First-principles data

Cr₇Se₈ [#12], S-for-Se substitution (S_Se) (site 1 of 3), 1 out of 16
functional: HISS
M_tot per cell: 6.667 μB
highest spin magnetic moment among all atomic sites: 3.525 μB

alpha-bismuth ferrite, Rh-for-Bi substitution (Rh_Bi), 1 out of 8
functional: r²SCAN
M_tot per cell: 0.000 μB
highest spin magnetic moment among all atomic sites: 3.885 μB